monoclinic HfO2 (P21/c), N on O's site next to Ta on Hf's site, on the O site with 3 Hf neighbours at a mean 2.08 Å, net spin 1 μB at charge +3 and 0 μB at charge +2, in a metastable form at charge +3 by HISS (remark: one charge is never the lowest (negative U); the pair isn't bound at some charges) => ΔQ in the one-dimensional configuration coordinate diagram (+3/+2) 2.77 amu^½ Å, largest atomic displacement between the +3 and +2 charge states 0.16 Å
α-aluminum(III) oxide, vacancy–vacancy defect pair (v_O–v_O), μ_tot(q = +1) = 1 μB, μ_tot(q = 0) = 0 μB by DFT (r2SCAN) => ΔQ in the one-dimensional configuration coordinate diagram (+1/0) 1.53 amu^½ Å, largest atomic displacement between the +1 and 0 charge states 0.14 Å
interstitial H near the interface of SiO2 on 4H-SiC(11-20), 1.5 Å into the 4H-SiC from interface 1, bonded to 1 C + 1 Si at charge +1, bonded to 2 Si at charge -1 by hybrid DFT (HSE06) (remark: one site in one model; this method missed its lab check; includes rebonding) => ΔQ = (Σ mi ΔR_i²)^½ between charge states +1 and -1 5.1 amu^½ Å
wurtzite AlN (P63mc), Mn on Al's site, net spin 4 μB at charge 0 and 5 μB at charge -1 by DFT (r2SCAN) => ΔQ in the one-dimensional configuration coordinate diagram (0/-1) 1.14 amu^½ Å, largest atomic displacement between the 0 and -1 charge states 0.19 Å
alpha-quartz silicon(IV) oxide (P3_221), N–Li defect pair (N_O–Li_i), total spin moment of 1 μB in the -1 charge state and 0 μB in the -2 charge state, with a metastable structure in the -2 charge state by hybrid DFT (HSE06) (remark: one charge is never the lowest (negative U); the pair isn't bound at some charges) => ΔQ in the one-dimensional configuration coordinate diagram (-1/-2) 4.92 amu^½ Å, largest atomic displacement between the -1 and -2 charge states 0.60 Å
sphalerite zinc monoselenide, Au incorporated on the Zn sublattice, μ_tot(q = 0) = 1 μB, μ_tot(q = -1) = 0 μB by DFT (r2SCAN) => ΔQ in the one-dimensional configuration coordinate diagram (0/-1) 2.94 amu^½ Å, largest atomic displacement between the 0 and -1 charge states 0.10 Å
boron nitride (BN) (F-43m), antisite N on the B sublattice, μ_tot(q = +2) = 0 μB, μ_tot(q = +1) = 1 μB by DFT (r2SCAN) => ΔQ in the one-dimensional configuration coordinate diagram (+2/+1) 1.66 amu^½ Å, largest atomic displacement between the +2 and +1 charge states 0.29 Å
zinc-blende gallium monophosphide (F-43m), missing Ga atom, μ_tot(q = -1) = 2 μB, μ_tot(q = -2) = 1 μB by HISS => ΔQ in the one-dimensional configuration coordinate diagram (-1/-2) 2.96 amu^½ Å, largest atomic displacement between the -1 and -2 charge states 0.29 Å
MgO (Fm-3m), Cr on Mg's site, net spin 2 μB at charge +2 and 3 μB at charge +1 by hybrid DFT (HSE06) => ΔQ in the one-dimensional configuration coordinate diagram (+2/+1) 1.12 amu^½ Å, largest atomic displacement between the +2 and +1 charge states 0.11 Å
diamond cubic Si (Fd-3m), S on Si's site next to interstitial F, net spin 0 μB at charge +1 and 1 μB at charge 0 by hybrid DFT (HSE06) (remark: it has rearranged away from the named sites; depends on the cell's size) => ΔQ in the one-dimensional configuration coordinate diagram (+1/0) 0.34 amu^½ Å, largest atomic displacement between the +1 and 0 charge states 0.02 Å
wurtzite gallium mononitride, Al–Li defect pair (Al_Ga–Li_Ga), μ_tot(q = -1) = 1 μB, μ_tot(q = -2) = 0 μB by HISS => ΔQ in the one-dimensional configuration coordinate diagram (-1/-2) 1.93 amu^½ Å, largest atomic displacement between the -1 and -2 charge states 0.28 Å
nitrogen on the oxygen site near the interface of a-Al2O3 on a-InGaZnO4, d = 1.4 Å from interface 2 into a-Al2O3, local coordination 3 × Al by hybrid DFT (HSE06) (remark: one site in one model; a metastable level; includes a wider rearrangement of the stack; not converged with the cell's size; this method missed its lab check; includes rebonding) => ΔQ = (Σ mi ΔR_i²)^½ between charge states +3 and +2 19.7 amu^½ Å
monoclinic zirconium(IV) oxide (P2_1/c), Au incorporated on the Zr sublattice, total spin moment of 1 μB in the -2 charge state and 0 μB in the -3 charge state, with a metastable structure in the -3 charge state by hybrid DFT (HSE06) => ΔQ in the one-dimensional configuration coordinate diagram (-2/-3) 4.75 amu^½ Å, largest atomic displacement between the -2 and -3 charge states 0.38 Å
β-trisilicon tetranitride (P6_3/m), B–vacancy defect pair (B_Si–v_N), 3-fold Si-coordinated N site, mean distance 1.73 Å, total magnetic moment 0 μB for q = 0 and 1 μB for q = -1 by hybrid DFT (HSE06) (remark: one charge is never the lowest (negative U)) => ΔQ in the one-dimensional configuration coordinate diagram (0/-1) 1.75 amu^½ Å, largest atomic displacement between the 0 and -1 charge states 0.22 Å
Ga on Si's site near the interface of SiO2 on the polar faces of GaN, 2.0 Å into the amorphous SiO2 from interface 1, the Ga face, (0001), of GaN against SiO2, at a site bonded to 4 O by hybrid DFT (HSE06) (remark: one site in one model; involves a charge at which the stack's own anions bond to each other; this method missed its lab check; includes rebonding) => ΔQ = (Σ mi ΔR_i²)^½ between charge states +1 and 0 4.7 amu^½ Å
O_i near the a-Hf0.5Zr0.5O2/a-SiO2 interface, distance to interface 2 = 5.8 Å, in a-Hf0.5Zr0.5O2, CN(O) = 2 at q = +2, CN(Hf) = 1 and CN(Zr) = 2 at q = -2 by hybrid DFT (HSE06) (remark: one site in one model; the defect moves or rebonds away from this site; not converged with the cell's size; its depth differs with its charge; this method missed its lab check; includes rebonding) => ΔQ = (Σ mi ΔR_i²)^½ between charge states 0 and -2 22.0 amu^½ Å